When ThPtTe (I4/mmm, #139) is calculated with DFT (r2SCAN), the V/N is 26 Å3/atom.